Calculated properties

Mo (space group Im3̄m), P randomly substituted for Mo, N_defects/N_sites = 3.0/100, static ions, directional average; r²SCAN + Kubo-Greenwood on PBEsol geometries (remark: not checked against measurements); ρ_res 23.7 μΩ cm; residual resistivity per unit defect concentration 7.9 μΩ cm per % of sites